First-principles data

H–Si(O)(O)–O–Si–CH<sub>3</sub> dimer under −2% strain
functional: Quantum ESPRESSO (PBE, equivalent core)
O 1s chemical shift: 0.08 eV
Si 2p XPS shift of the right-hand atom: 1.47 eV